At the DFT-r2SCAN level, K2PdU3O12 [R-3m] shows a minimum Pd–O interatomic distance of 1.97 Å, a minimum U–O interatomic distance of 1.99 Å and a minimum K–O interatomic distance of 3.13 Å.
According to DFT-r2SCAN, Ir2Ga [Cmc2_1] has an Ir 5d electron count per atom (filled states) of 7.9, an occupied Ir 5d band center relative to the Fermi level of -3.44 eV, a Ga 4s electron count per atom (filled states) of 1.0, an occupied Ga 4s band center relative to the Fermi level of -8.14 eV, a Ga 4p electron count per atom (filled states) of 2.2 and an occupied Ga 4p band center relative to the Fermi level of -5.04 eV.